First-principles data

Q: What does transition-state theory on RPBE with PBEsol's prefactor give for a single Ru adatom at a B step (with a triangular microfacet), with W in every third site of its edge, of Ru(0001) (remark: the same calculation in r2SCAN+rVV10 missed its lab check on barriers; the added element's arrangement is assumed)?
A: The rate per path of descending the step by a hop (25 °C) is 320 s⁻¹, the rate per path of descending the step by a hop (100 °C) is 32000 s⁻¹, the rate per path of descending the step by a hop (250 °C) is 6.1e+06 s⁻¹ and the rate per path of descending the step by a hop (400 °C) is 1.1e+08 s⁻¹.

Q: What does ωB97M-V/SMD//B3LYP-D4 with 12 explicit outer waters give for [TiF$_{5}$(H$_{2}$O)]- in aqueous media (singlet with an octahedral ligand arrangement)?
A: The total intrinsic atomic orbital charge on the outer waters is -0.03 e.

Task: estimate the DFT (r2SCAN) result for the aluminum oxide Al$_{2}$O$_{3}$ in No. 167 (corundum lattice, compressive loading in the [0001] direction, remaining stresses relaxed to zero).
Answer: transverse strain (along [2-1-10], at 12% compressive strain) 2.9 %, transverse strain (along [2-1-10], at 14% compressive strain) 3.5 %, transverse strain (along [2-1-10], at 16% compressive strain) 4.2 %, transverse strain (along [2-1-10], at 18% compressive strain) 4.8 %, transverse strain (along [2-1-10], at 20% compressive strain) 5.6 % and transverse strain (along [2-1-10], at 22% compressive strain) 6.4 %

Task: estimate the ωB97X-D3(BJ) result for the gas-phase oxidative addition Ir(EtCp) + Si2H6 → Ir(EtCp)(SiH3)2.
Answer: Hirshfeld charge on the Ir in the first reactant 0.04 e, Si-Si distance (reacting bond in the second reactant) 2.33 Å, Si-Si Mayer bond order (reacting bond in the second reactant) 0.95 and Hirshfeld charge on the Si at the reaction site in the second reactant 0.2 e

Task: estimate the r2SCAN+rVV10 on rev-vdW-DF2 geometries result for an ordered monolayer of the thiol C11H24OS (R-SH → RS* + ½ H2, R = 11-hydroxyundecyl) on bare (110)-oriented molybdenum surface (grafting density 4.77 molecules/nm², 1 per simulation cell) (remark: not checked against measurements).
Answer: reaction energy per molecule (from the uncoated surface and the gas, negative if favourable) -3.56 eV and work function of the uncoated surface 4.76 eV

Q: What does harmonic transition-state theory on RPBE//rev-vdW-DF2 give for the loss of one H atom from adsorbed CH$_{3}$CH$_{2}$CH$_{3}$ to the Hf/N-terminated HfN(100) surface, leaving CH$_{3}$CH$_{2}$CH$_{2}$* and H* (remark: the program warned about an electronic state; the reactant is unbound in this method, so this means little)?
A: The log10 of the forward rate constant in s⁻¹ (200 °C) is -1.7, the log10 of the forward rate constant in s⁻¹ (300 °C) is 0.7 and the log10 of the forward rate constant in s⁻¹ (400 °C) is 2.4.

Q: What does DFT (r2SCAN) give for interstitial He diffusion in intermetallic RuAl in No. 221 (rate-limiting transition state for 3D diffusion, He with 1 Ru and 2 Al neighbors)?
A: The Bader charge of He is -0.19 e and the Bader volume of He is 3.7 Å³.

Task: estimate the DFT (r2SCAN) result for interstitial H complexed with interstitial H (H$_{i}$–H$_{i}$) in hexagonal La$_{2}$O$_{3}$ in No. 164 (charge +2, at a 4-fold site of O, C1 but nearly Cs symmetry, local vibrational mode: the 3rd highest of 6, a bend or wag of H across its bond to O).
Answer: share of the mode's kinetic energy (on one of the defect's two H) 0.92, share of the mode's kinetic energy (on the other of the defect's two H) 0.06 and angle of the motion from the c axis (for one of the defect's two H) 82 degrees

Q: What does ωB97M-V//ωB97X-D3(BJ) give for the gas-phase reaction HF + SiCl(OSiH3)3 → HCl + SiF(OSiH3)3 (second reactant: a molecular model of a chloride; surface modeled: silica) (remark: not checked against measurements)?
A: The activation enthalpy at 298 K (from separated reactants, singlet path) is 103.2 kJ/mol.

Task: estimate the rev-vdW-DF2 result for the Ti(CH$_{3}$CH(CH$_{3}$)O)2 adsorbate on the Al-terminated Al$_{3}$Ti(110) slab (remark: this method missed its lab check).
Answer: formation energy (against Ti(s), CH4(g), H2O(g) and H2(g)) 0.53 eV

Task: estimate the DD-r2SCAN result for a N substitutional on Si (N$_{Si}$) in zinc-blende Si$_{0.5}$Ge$_{0.5}$ in No. 216 (ordered-alloy cell, spin magnetization 1 μB with defect charge 0 and 0 μB with defect charge -1, defect charge -1 taken in a metastable atomic arrangement) (remark: the same atoms are lower as another defect).
Answer: mass-weighted displacement ΔQ between the charge states (0/-1) 0.64 amu^½ Å and largest displacement of an atom between the charge states (0/-1) 0.02 Å

Q: What does B3LYP-D4/C-PCM give for the second transition state for cleavage of the Si–N bond in the SiCN cluster model Si(NH$_{2}$)$_{3}$-N(CH$_{3}$)$_{2}$ by HF$_{2}$⁻ in water (3 further explicit waters, etchant at 1 mol/L, associative path; at this point: Si-N breaks)?
A: The Si-N distance (bond to the leaving group) is 2.573 Å and the magnitude of the imaginary frequency is 48 cm-1.

Q: What does CCSD(T) with measured sublimation enthalpies and rev-vdW-DF2's formation energy of the solid give for the reaction 3 Mo(N(CH3)2)4(g) + 1/2 Si2Cl6(g) → Mo3Si(s) + 12 CH3NCH2(g) + 9/2 H2(g) + 3 HCl(g)?
A: The reaction enthalpy at 298 K is 6.67 eV.

Q: What does r2SCAN + T-matrix and Boltzmann transport give for a Pb substitutional on C (Pb$_{C}$) in zinc-blende SiC (uncharged defects, concentration 1×10^20 cm^-3) (remark: this method missed its lab check)?
A: The mean phonon-defect scattering rate (2 THz) is 9.7 ns⁻¹, the mean phonon-defect scattering rate (3 THz) is 1100 ns⁻¹, the mean phonon-defect scattering rate (4 THz) is 120 ns⁻¹, the mean phonon-defect scattering rate (6 THz) is 51 ns⁻¹, the mean phonon-defect scattering rate (8 THz) is 120 ns⁻¹ and the mean phonon-defect scattering rate (12 THz) is 120 ns⁻¹.

Q: What does DFT (r2SCAN) give for the platinum germanide Pt$_{3}$Ge$_{2}$ in No. 63 (r2SCAN-relaxed structure, a < c < b)?
A: The ballistic conductance per area (across the (001) plane) is 0.518 ×10¹⁵ S/m², the ballistic conductance per area (across the (100) plane) is 0.737 ×10¹⁵ S/m², the ballistic conductance per area (across the (010) plane) is 0.493 ×10¹⁵ S/m², the ballistic conductance per area (across the (110) plane) is 0.718 ×10¹⁵ S/m², the ballistic conductance per area (across the (101) plane) is 0.691 ×10¹⁵ S/m² and the ballistic conductance per area (across the (011) plane) is 0.509 ×10¹⁵ S/m².

Task: estimate the PBEsol ΔSCF on r2SCAN+rVV10 geometries result for a C atom (in C5H2F6O2; bonded to 2 C and O) of reacted hexafluoroacetylacetone (enol) (turned into C6H5F6O2 (with CH3 from the slab, on Si)) on amorphous SiO$_{2}$ with 4.1 Si-CH$_{3}$ groups/nm² (adsorbed at an areal density of 0.69/nm²) (remark: not checked against measurements; one small patch, and a learned potential made the glass; other products may be lower).
Answer: core-level C 1s binding-energy shift (relative to C bonded to O and 2 C in gaseous Hhfac, 1.31, 1.36 and 1.52 Å from its heavy neighbours) -2.30 eV